Computed values

Compound & Symmetry & Theory & Result \\
\hline
CuCo$_4$FeSe$_8$ (copper cobalt iron selenide) & F$\bar{4}$3m & r²SCAN & magnitude of the Co quadrupole coupling constant 22.6 MHz; highest zero-field quadrupole resonance frequency of the Co nuclei 4.85 MHz; EFG V$_{zz}$ (Fe) -0.32 ×10²¹ V/m²; EFG asymmetry parameter η at the Fe site 0.00 \\
intermetallic SrTaNbIr$_2$ & I$\bar{4}$m2 & r²SCAN & magnitude of the Ta quadrupole coupling constant 2098 MHz; highest zero-field quadrupole resonance frequency of the Ta nuclei 450 MHz; EFG V$_{zz}$ (Nb) 10.7 ×10²¹ V/m²; EFG asymmetry parameter η at the Nb site 0.00; magnitude of the Nb quadrupole coupling constant 82.4 MHz; highest zero-field quadrupole resonance frequency of the Nb nuclei 13.7 MHz \\
intermetallic ZrTiGa & P6$_3$/mmc & r²SCAN & magnitude of the Ti quadrupole coupling constant 28.6 MHz; highest zero-field quadrupole resonance frequency of the Ti nuclei 6.12 MHz; EFG V$_{zz}$ (Ga) 3.93 ×10²¹ V/m²; EFG asymmetry parameter η at the Ga site 0.00; magnitude of the Ga quadrupole coupling constant 16.3 MHz; highest zero-field quadrupole resonance frequency of the Ga nuclei 8.13 MHz \\
Nb2Ga & I4/mcm & r²SCAN & magnitude of the Ga quadrupole coupling constant 28.2 MHz; highest zero-field quadrupole resonance frequency of the Ga nuclei 14.1 MHz \\
ZrLi$_2$Se$_2$S & Immm & r²SCAN & magnitude of the Zr quadrupole coupling constant 14.3 MHz; highest zero-field quadrupole resonance frequency of the Zr nuclei 4.08 MHz; EFG V$_{zz}$ (Se) -4.02 ×10²¹ V/m²; EFG asymmetry parameter η at the Se site 0.21; EFG V$_{zz}$ (S) 3.19 ×10²¹ V/m²; EFG asymmetry parameter η at the S site 0.04 \\
C$_{20}$H$_{20}$Cl$_2$CoN$_4$O$_{10}$ & P$\bar{1}$ & r2SCAN+rVV10 & magnitude of the Cl quadrupole coupling constant 2.72 MHz; highest zero-field quadrupole resonance frequency of the Cl nuclei 1.37 MHz \\
Ba$_2$Pd$_6$GaGe (barium palladium gallium germanide) & C2/m & r²SCAN & magnitude of the Ga quadrupole coupling constant 55.3 MHz; highest zero-field quadrupole resonance frequency of the Ga nuclei 27.7 MHz; EFG V$_{zz}$ (Ge) -11.3 ×10²¹ V/m²; EFG asymmetry parameter η at the Ge site 0.05; magnitude of the Ge quadrupole coupling constant 53.4 MHz; highest zero-field quadrupole resonance frequency of the Ge nuclei 8.90 MHz \\
Y$_2$SnI$_2$ (yttrium tin iodide) & R$\bar{3}$m & r2SCAN+rVV10 & magnitude of the I quadrupole coupling constant 40.8 MHz; highest zero-field quadrupole resonance frequency of the I nuclei 12.2 MHz \\
intermetallic Sr$_2$MgAu$_2$ & Immm & r²SCAN & magnitude of the Mg quadrupole coupling constant 8.99 MHz; highest zero-field quadrupole resonance frequency of the Mg nuclei 2.67 MHz \\
SrCa5Mg3 & P63/mcm & r²SCAN & magnitude of the Mg quadrupole coupling constant 4.15 MHz; highest zero-field quadrupole resonance frequency of the Mg nuclei 1.24 MHz \\
intermetallic Ni$_2$TaGa & P6$_3$/mmc & r²SCAN & magnitude of the Ta quadrupole coupling constant 1705 MHz; highest zero-field quadrupole resonance frequency of the Ta nuclei 365 MHz; EFG V$_{zz}$ (Ga) 11.5 ×10²¹ V/m²; EFG asymmetry parameter η at the Ga site 0.00; magnitude of the Ga quadrupole coupling constant 47.5 MHz; highest zero-field quadrupole resonance frequency of the Ga nuclei 23.8 MHz \\
intermetallic LaCoZn$_2$ & Cmcm & r²SCAN & magnitude of the Co quadrupole coupling constant 43.8 MHz; highest zero-field quadrupole resonance frequency of the Co nuclei 9.23 MHz; EFG V$_{zz}$ (Zn) 3.03 ×10²¹ V/m²; EFG asymmetry parameter η at the Zn site 0.59; magnitude of the Zn quadrupole coupling constant 8.93 MHz; highest zero-field quadrupole resonance frequency of the Zn nuclei 2.53 MHz \\
intermetallic Hf$_3$Zr$_3$FeGa$_2$ & P$\bar{6}$2m & r²SCAN & magnitude of the Ga quadrupole coupling constant 40.4 MHz; highest zero-field quadrupole resonance frequency of the Ga nuclei 20.2 MHz \\
YbThGe2O7 & C2 & r²SCAN & magnitude of the Ge quadrupole coupling constant 29.0 MHz; highest zero-field quadrupole resonance frequency of the Ge nuclei 4.83 MHz \\
intermetallic Sc$_2$Pt$_2$Zn & P4/mbm & r²SCAN & magnitude of the Zn quadrupole coupling constant 22.1 MHz; highest zero-field quadrupole resonance frequency of the Zn nuclei 6.64 MHz \\
Cs$_2$NaLuAs$_2$ (cesium sodium lutetium arsenide) & Ibam & r2SCAN+rVV10 & magnitude of the Na quadrupole coupling constant 2.28 MHz; highest zero-field quadrupole resonance frequency of the Na nuclei 1.30 MHz; EFG V$_{zz}$ (Lu) -13.4 ×10²¹ V/m²; EFG asymmetry parameter η at the Lu site 0.52; magnitude of the Lu quadrupole coupling constant 1134 MHz; highest zero-field quadrupole resonance frequency of the Lu nuclei 236 MHz \\
intermetallic BaMgAg$_2$Zn$_2$ & P$\bar{3}$m1 & r²SCAN & magnitude of the Zn quadrupole coupling constant 12.7 MHz; highest zero-field quadrupole resonance frequency of the Zn nuclei 3.82 MHz \\
Ca$_5$Sb$_2$As$_2$ & Cmce & r2SCAN+rVV10 & magnitude of the As quadrupole coupling constant 11.7 MHz; highest zero-field quadrupole resonance frequency of the As nuclei 5.92 MHz \\
Ba6As2NSe & P21/c & r2SCAN+rVV10 & magnitude of the N quadrupole coupling constant 0.439 MHz; highest zero-field quadrupole resonance frequency of the N nuclei 0.389 MHz; EFG V$_{zz}$ (Se) 3.79 ×10²¹ V/m²; EFG asymmetry parameter η at the Se site 0.98 \\
intermetallic BaCu$_4$Ga$_2$ & I4/mcm & r²SCAN & magnitude of the Cu quadrupole coupling constant 13.0 MHz; highest zero-field quadrupole resonance frequency of the Cu nuclei 6.57 MHz; EFG V$_{zz}$ (Ga) -5.70 ×10²¹ V/m²; EFG asymmetry parameter η at the Ga site 0.40; magnitude of the Ga quadrupole coupling constant 23.6 MHz; highest zero-field quadrupole resonance frequency of the Ga nuclei 12.1 MHz \\
La$_4$Bi$_2$O (lanthanum bismuth oxide) & I4/mmm & r2SCAN+rVV10 & magnitude of the O quadrupole coupling constant 3.82 MHz; highest zero-field quadrupole resonance frequency of the O nuclei 1.14 MHz \\
C11H17CoNO7S2 & C2/c & r2SCAN+rVV10 & magnitude of the Co quadrupole coupling constant 156 MHz; highest zero-field quadrupole resonance frequency of the Co nuclei 32.8 MHz; EFG V$_{zz}$ (S) -20.3 ×10²¹ V/m²; EFG asymmetry parameter η at the S site 0.39; magnitude of the S quadrupole coupling constant 34.1 MHz; highest zero-field quadrupole resonance frequency of the S nuclei 17.5 MHz \\
intermetallic SrCaPd$_2$Zn & Imm2 & r²SCAN & magnitude of the Ca quadrupole coupling constant 2.16 MHz; highest zero-field quadrupole resonance frequency of the Ca nuclei 0.427 MHz; EFG V$_{zz}$ (Pd) -11.8 ×10²¹ V/m²; EFG asymmetry parameter η at the Pd site 0.85; magnitude of the Pd quadrupole coupling constant 188 MHz; highest zero-field quadrupole resonance frequency of the Pd nuclei 50.9 MHz \\
intermetallic Sc$_4$PtCu$_2$Zn & R$\bar{3}$m & r²SCAN & magnitude of the Zn quadrupole coupling constant 4.00 MHz; highest zero-field quadrupole resonance frequency of the Zn nuclei 1.20 MHz \\
C$_9$H$_{16}$ClCuNO$_8$ & P$\bar{1}$ & r2SCAN+rVV10 & magnitude of the Cu quadrupole coupling constant 70.9 MHz; highest zero-field quadrupole resonance frequency of the Cu nuclei 35.5 MHz; EFG V$_{zz}$ (Cl) 3.41 ×10²¹ V/m²; EFG asymmetry parameter η at the Cl site 0.94; magnitude of the Cl quadrupole coupling constant 6.73 MHz; highest zero-field quadrupole resonance frequency of the Cl nuclei 3.83 MHz \\
BaNi2Ge2 & I4/mmm & r²SCAN & magnitude of the Ni quadrupole coupling constant 3.24 MHz; highest zero-field quadrupole resonance frequency of the Ni nuclei 1.62 MHz; EFG V$_{zz}$ (Ge) 7.87 ×10²¹ V/m²; EFG asymmetry parameter η at the Ge site 0.00; magnitude of the Ge quadrupole coupling constant 37.3 MHz; highest zero-field quadrupole resonance frequency of the Ge nuclei 6.22 MHz \\
TaRuAs (tantalum ruthenium arsenide) & P$\bar{6}$m2 & r²SCAN & magnitude of the Ru quadrupole coupling constant 11.2 MHz; highest zero-field quadrupole resonance frequency of the Ru nuclei 3.35 MHz; EFG V$_{zz}$ (As) 10.2 ×10²¹ V/m²; EFG asymmetry parameter η at the As site 0.00; magnitude of the As quadrupole coupling constant 76.8 MHz; highest zero-field quadrupole resonance frequency of the As nuclei 38.4 MHz \\
Ti2IrPd & P4/mmm & r²SCAN & magnitude of the Pd quadrupole coupling constant 26.6 MHz; highest zero-field quadrupole resonance frequency of the Pd nuclei 7.97 MHz \\
Pt$_3$BaGeP & Cmcm & r²SCAN & magnitude of the Ge quadrupole coupling constant 41.9 MHz; highest zero-field quadrupole resonance frequency of the Ge nuclei 6.84 MHz; EFG V$_{zz}$ (P) -4.15 ×10²¹ V/m²; EFG asymmetry parameter η at the P site 0.76 \\
VNaOF$_4$ & P2$_1$/c & r²SCAN & magnitude of the V quadrupole coupling constant 1.53 MHz; highest zero-field quadrupole resonance frequency of the V nuclei 0.294 MHz; EFG V$_{zz}$ (O) -1.07 ×10²¹ V/m²; EFG asymmetry parameter η at the O site 0.77; magnitude of the O quadrupole coupling constant 0.662 MHz; highest zero-field quadrupole resonance frequency of the O nuclei 0.182 MHz \\
BaBiZnF$_7$ (barium bismuth zinc fluoride) & P2$_1$/c & r²SCAN & magnitude of the Bi quadrupole coupling constant 98.1 MHz; highest zero-field quadrupole resonance frequency of the Bi nuclei 15.9 MHz; EFG V$_{zz}$ (Zn) -5.38 ×10²¹ V/m²; EFG asymmetry parameter η at the Zn site 0.59; magnitude of the Zn quadrupole coupling constant 15.9 MHz; highest zero-field quadrupole resonance frequency of the Zn nuclei 4.49 MHz \\
intermetallic ScZrAg & Cmcm & r²SCAN & magnitude of the Zr quadrupole coupling constant 31.6 MHz; highest zero-field quadrupole resonance frequency of the Zr nuclei 9.10 MHz; EFG V$_{zz}$ (Ag) -1.92 ×10²¹ V/m²; EFG asymmetry parameter η at the Ag site 0.15 \\